DFT results

| Compound | Symmetry | Method | Result |
|---|---|---|---|
| tetragonal AgMn2GaTe4 | #121 | DFT-PBEsol | hole mass (harmonic mean over directions) 1.192 m_e; shear modulus (Hill average) 13.26 GPa; Young's modulus (Hill average) 36.23 GPa; largest spin moment on one atom 4.071 μB; Poisson's ratio (Hill average) 0.367 |
| SrLaNO | R3m | DFT-PBEsol | hole mass (harmonic mean over directions) 1.530 m_e; shear modulus (Hill average) 52.68 GPa; Young's modulus (Hill average) 135.6 GPa; elastic constant C11 190.8 GPa; elastic constant C12 75.15 GPa |
| rhombohedral RbK4AuBi2 | #166 | MS1 | hole mass (harmonic mean over directions) 0.644 m_e |
| orthorhombic BiSbSe3 | #31 | BEEF-vdW | hole mass (harmonic mean over directions) 0.658 m_e; energy of mixing from Sb2Se3 and Bi2Se3 in the Pnma structure 4.441 meV/atom |